First-principles data

- Al2AsP (P-4m2), (112) surface, ending in Al2AsP over Al2AsP, from the bulk band edges: DFT-HSE06 IP 5.96 eV
- CaVO₃ (P1̄), (010) surface, top layer O, then VO, from the bulk band edges: r2SCAN+U IP 6.21 eV
- melilite-type Ca₂ZnSi₂O₇, (100) surface, top layer O, then Ca, from the bulk band edges: DFT-r2SCAN IP 7.43 eV
- Sr2PrCu2GaO7 (Ima2), (310) surface, ending in Ga over O, from the bulk band edges: DFT-r2SCAN (remark: 4f levels left out) IP 4.24 eV
- AgBiF₄ (P4/mmm), (001) surface, top layer a half layer of Ag, then 2 F, from the bulk band edges: DFT-r2SCAN IP 4.94 eV
- ZnPdF₆ (R3̄), (011̄2) surface, top layer F, then 2 F, from the bulk band edges: DFT-HSE06 IP 11.03 eV
- YCrS₃ (Pnma), (121) surface, top layer S (out of 3 S), then 2 S (out of 3 S) and S, from the bulk band edges: DFT-r2SCAN IP 6.21 eV
- Li6Nb2O7 (P-1), (212) surface, ending in Li over LiNbO, from the bulk band edges: DFT-HSE06 IP 3.09 eV
- Ba₄RhO₆ (R3̄c), (101̄1) surface, top layer a half layer of Ba, then O, from the bulk band edges: DFT-r2SCAN (remark: The ionisation energy lies outside the usual range, so it may be wrong) IP 1.70 eV
- GaO (Imm2), (010) surface, top layer a half layer of O, then Ga, from the bulk band edges: DFT-HSE06 IP 7.67 eV
- ordered Mg₀.₂₅Zn₀.₇₅S (Pm), (001) surface, top layer ZnS, then ZnS and ZnS, from the bulk band edges: DFT-r2SCAN IP 6.61 eV
- BaMnO(BO₃) (Pnma), (100) surface, top layer a half layer of O, then B, from the bulk band edges: r2SCAN+U IP 5.55 eV